Simulation summary

The recoil ejection of O from the surface of bare monoclinic ZrO2(-111) (kick 25° from the outward normal at a random open azimuth to the O atom, which has 2 O-Zr bonds to the surface and is outermost, 1.33 nm² cell at 0 K, one trajectory after a recoil of 13.18 eV) was studied in r²SCAN molecular dynamics, where its upward displacement of the O atom at 58.09 fs equals 3.51 Å.
α-Ga2O3 (R-3c) with Mo on 3.12% of the Ga sites (1.3×10²¹ cm⁻³) (periodic array of neutral dopants, at the undoped r2SCAN lattice, no spin-orbit coupling) was studied in HSE06 on r²SCAN geometries (remark: not checked against measurements), where its doped-to-undoped conduction band velocity ratio at the filling level for one electron per dopant, corrected for supercell band folding equals 0.98, its Bloch spectral weight of the unfolded CB where E_F would lie if each dopant donated one electron equals 97 %, its Mo contribution to the conduction band at the energy reached by filling it with one electron per dopant equals 0.9 % and its projected weight of the undoped conduction band on the atom to be replaced, at the level one electron per dopant would reach equals 1.6 %.
The reaction SbH3(g) → SbH2* + H* (dissociative adsorption) at the two atoms of the upper terrace's last dimer (bare Si and bare Si) on otherwise hydrogen-terminated Si(001) 2x1 surface with rebonded SB-type steps (in-plane supercell area 4.73 nm²) was studied in HSE06-D3(BJ)//r²SCAN+rVV10 (remark: r2SCAN+rVV10 missed its lab check on barriers; a barrierless path may exist; a lower path may exist), where its activation energy from the adsorbed state equals 0.06 eV, its transition-state energy relative to the separated reactants equals -0.39 eV, its backward reaction barrier equals 2.35 eV and its E_a,overall (largest energy increase from any state to a later one) equals 0.06 eV.
An O atom (bonded to 2 Si at 1.60 to 1.63 Å with an angle of 158°; 3.5 Å from the defect's centre; 1.0 Å into the Si from the interface) at a Si dangling bond (backed by three Si, a model of the Pb1 centre) with added O (charge 0; spin moment 1 μB; 0.6 Å into the Si from the interface) in a stack of SiO2 film on the Si(001) substrate was studied in r²SCAN ΔSCF on HSE06 geometries (remark: atoms' shifts narrowly missed their lab check; one small model of the interface; the mean of any spin-split line; the defect has rebonded away from its first site), where its ΔE_B(O 1s) relative to the same atom in the defect-free system equals -0.03 eV.
Within LAK on r²SCAN geometries, an In atom (bonded to 6 O; 3.55 Å from the defect) at an O vacancy holding one H (charge -1; as H on metal; the missing O was bonded to 2 In, 1 Ga and 1 Zn; nearest metals Ga at 1.8 Å, In at 2.1 Å, In at 2.2 Å, Zn at 2.2 Å and In at 3.5 Å) in amorphous In-Ga-Zn oxide (In:Ga:Zn = 5:1:3) (remark: such values missed their lab check, which had only other elements; a learned potential made the glass; it may ionize in a larger cell; metals trap two of the electrons, and in HSE06 such forms are almost never as stable as charge +1) is found to have a ¹¹⁵In nuclear quadrupole coupling constant (C_Q) of -103 MHz.
Within RPBE+D4, diffusion of the Si self-interstitial along the coincidence interface of tetragonal MoSi2(110) with two sheets of graphene (supercell with 4:13 surface unit cells, rotation angle 13.9°, in-plane strains in graphene of 2.1% and 1.8%) (remark: the same calculation in r2SCAN missed its lab check; an idealized interface; its electronic state is unsure; its dispersion energy is unsure) is found to have an E_seg relative to the same defect in bulk MoSi2 (negative = bound) of -4.01 eV.
The (N_O–Y_La) defect complex in A-type La2O3 (charge 0, spin 1/2, on the O site with 6 La at a mean 2.73 Å, about Cs symmetry, nucleus: O with 4 La at 2.36 to 2.40 Å, 3.1 Å from the atom with the most spin) was studied in r²SCAN on HSE06 geometries, where its electric quadrupole interaction constant eQV_zz/h of O-17 equals -0.21 MHz and its Voronoi atomic spin population ρ equals 0.011 electrons.
The (S_O–Ti_Hf) defect complex in monoclinic HfO2 [P21/c, monoclinic] (charge -1, spin 1/2, on the O site with 3 Hf at a mean 2.08 Å, about C1 symmetry, nucleus: O with 1 Ti at 2.02 Å and 3 Hf at 2.10 to 2.20 Å, 2.02 Å from the atom with the most spin) was studied in PBEsol on HSE06 geometries, where its isotropic hyperfine parameter a for ¹⁷O equals 3.01 MHz, its anisotropic ¹⁷O hyperfine coupling constant b (A∥ = a + 2b) equals -2.74 MHz and its Voronoi atomic spin population ρ equals 0.027 electrons.
Within LAK on r²SCAN geometries, rutile GeO2 (P42/mnm) doped with F on 1.04% of the O sites (7.5×10²⁰ cm⁻³) (neutral dopants in a periodic supercell, undoped r2SCAN lattice parameters, without SOC) (remark: not checked against measurements) is found to have an E_F − E_C (rigid-band approximation, undoped host at the same electron concentration) of 0.874 eV and a rigid-band density of states at the Fermi level of the undoped host at the same electron concentration of 1.6e+21 per eV per cm³.
the gas-phase oxidative addition Cu(hfac) + HCl → CuH(hfac)Cl (hfac: hexafluoroacetylacetonate) was studied in PBE0-D3(BJ) on a saddle from the learned potential OrbMol-v2 (remark: not checked against measurements; DFT didn't confirm this saddle), where its transition-state electronic energy relative to the separated reactants, triplet path equals 230.6 kJ mol⁻¹.
arsenic at the Σ5 (210)[001] symmetric tilt grain boundary in bcc molybdenum (A = 0.89 nm² per solute) was studied in r2SCAN (remark: not checked against measurements), where its ΔE_seg,FS from substitutional bulk Mo, solute in as-cleaved position, negative if bound equals -3.28 eV.
Within CCSD(T)//ωB97X-D3(BJ), the gas-phase dissociative ionization e⁻ + SiMe3(CH2tBu) → SiMe3 + CH2tBu⁺ (rearranged) + 2 e⁻ (remark: not checked against measurements) is found to have a 0 K thermochemical threshold energy of 10.39 eV.